Crystal  Theory  Remark  Through-sheet diffusion barrier from where the atom lands [eV]
single Cr atom on freestanding 1H-MoS₂ monolayer with an S divacancy formed by removing the top and bottom S atoms of one column  HSE06+rVV10 on r2SCAN+rVV10 geometries  not checked against measurements; the top is a crossing of two electronic states; assumes that the spin changes freely  3.73